First-principles data

Formula, Space group, Functional, Remark, Energy of mixing from InSb and InAs in the I-4m2 structure [meV/atom]
ordered InSb₀.₅As₀.₅, I4̄2d, RPBE+D3, doubtful: it includes the strain energy of another functional's geometry, -0.712